First-principles data

clean Ge(100)-p(2×2) surface with asymmetric dimers, O atom (in ClMoO2; bonded to Mo) of the adsorbed product of the step MoO2Cl2 → MoO2Cl* + Cl*, coverage 0.78 per nm² by r2SCAN on r2SCAN+rVV10 geometries (remark: the product may have lower forms; less sure, as electrons probably drifted into a level that the hole pulls down) → Bader charge on core-ionised O, counting the hole's positive charge -0.57 e, change in adsorbate Bader electron population from the ground state to the core-hole state (overestimates electron transfer) 0.62
cubic aluminum monophosphide, interstitial As, in the growth that favours it most, with chemical potentials relative to the elements of 0 eV for As by r2SCAN with HSE06 band edges (remark: a lower state may be missing; not checked against measurements) → formation energy in the +2 charge state with the Fermi level at the valence band maximum 2.46 eV, formation energy in the +1 charge state with the Fermi level at the valence band maximum 2.81 eV, formation energy in the 0 charge state with the Fermi level at the valence band maximum 4.11 eV, formation energy in the -1 charge state with the Fermi level at the valence band maximum 5.59 eV, defect formation energy at mid-gap 3.95 eV
methylated amorphous SiO₂ as a model for SiOCH, with 2.8 Si–CH₃ nm⁻² and 1.4 OH nm⁻², reaction [C4H11O3Si]* + Ru(tmm)(CO)3 → [C4H11O3Si]Ru(tmm)(CO)2* + CO (Ru(tmm)(CO)3 = tricarbonyl(trimethylenemethane)ruthenium) at a full inhibitor layer of butyltrihydroxysilane (bound by Si(nBu)(OH)3 → SiC4H11O3* + H*; 2.8 per nm²), less one molecule per cell,, 1.45 nm² cell, gas at 10 Pa by transition-state theory on optB88-vdW//r2SCAN+rVV10 (remark: not checked against measurements; one patch of a glass that a learned potential made; the slab may have a lower form; with estimated vibrations) → log10[k_des(product) (s⁻¹)] at 250 °C 12.5
7 at.% F-doped silica glass (SiOF) modeled as Si₃₆F₈O₆₈, reaction Si-O + H2O → Si-OH + H-O of one molecule with one Si-O bond, at one 1.63 Å bond picked for a low transition state and for a low product, with the attacked Si bonded to 4 O, and the leaving O to 2 Si at an angle of 123° to the bond by transition-state theory on r2SCAN+rVV10 (remark: not checked against measurements; the glass is a bond-switching model; no tunnelling or back reaction) → lg A at 25 °C (prefactor A in s⁻¹, incl. ZPVE contribution) 13.5, log10 rate coefficient (s⁻¹, molecule already at the bond, 400 °C) 5.9, log10 per-bond rate (s⁻¹, equilibrated with 1 bar of gas, 400 °C) 1.3, lg A at 400 °C (prefactor A in s⁻¹, incl. ZPVE contribution) 12.5, log10 rate coefficient (s⁻¹, molecule already at the bond, 900 °C) 8.4, log10 per-bond rate (s⁻¹, equilibrated with 1 bar of gas, 900 °C) 2.9
a single W adatom on Mo(110) with Sn in a quarter of its top layer by RPBE (remark: the same calculation in r2SCAN+rVV10 missed its lab check on metal adatoms; the added element's arrangement is assumed) → adsorption energy referenced to the isolated gas-phase atom (negative if bound) -5.270 eV
gaseous CoO(OH)⁻, quartet, anion of: hydroxooxocobalt by ωB97X-D3(BJ) → zero-point energy 0.386 eV
a 7-layer stack of BN in Ab Bc Ca Ab Bc Ca Ab stacking, sites lettered from the bottom, anions in capitals by rev-vdW-DF2 with spin-orbit coupling (remark: not checked against measurements) → vacuum-aligned VBM at K (upper-side vacuum) -5.196 eV, VBM weight on layer 1 from the bottom 100 %, VBM weight on layer 2 from the bottom 0.00 %, VBM weight on layer 3 from the bottom 0.00 %, VBM weight on layer 4 from the bottom 0.00 %, VBM weight on layer 5 from the bottom 0.00 %
clean Si(100)-p(2×2) surface with asymmetric dimers, C atom (bonded to 3 H and N; one of 2 alike) of intact adsorbed HNMe2, coverage 0.85 per nm² by r2SCAN ΔSCF on r2SCAN+rVV10 geometries (remark: not checked against measurements) → core-level C 1s binding-energy shift (relative to C bonded to 3 H and N in gaseous HNMe2) 0.11 eV, initial-state part of the C 1s shift (relative to C bonded to 3 H and N in gaseous HNMe2) 2.14 eV, final-state (screening) part of the C 1s shift (relative to C bonded to 3 H and N in gaseous HNMe2) -2.03 eV
wurtzite GaN (space group P63mc), As on Ga's site, neutral by DFT (r2SCAN) → off-center displacement of As 0.03 Å
gaseous TaCl4 by PBE0-D3(BJ) → R(Ta-Cl), central atom-ligand 2.266 Å, IAO atomic charge at the Ta centre 1.15 e, Bader charge of the central Ta atom 2.23 e
P21/c HfO₂ with 12.5% of the cations replaced by Ti, clamped to the polar phase's (001) plane at +2% biaxial strain, in its own lowest orientation, one quasi-random Hf28Ti4O64 cell by r2SCAN+rVV10 → mean net Bader charge of Ti 2.35 e, mean net Bader charge of Hf 2.72 e, mean net Bader charge of O -1.34 e
missing oxygen atom in amorphous In-Ga-Zn oxide with In, Ga and Zn in the atomic ratio 3:1:2, Fermi level at the conduction band minimum, against ½O2 by HISS (remark: a learned potential made the glass; not checked against measurements) → spread (σ) between samples of the lowest formation energy plus long-range migration barrier, charge +2 0.27 eV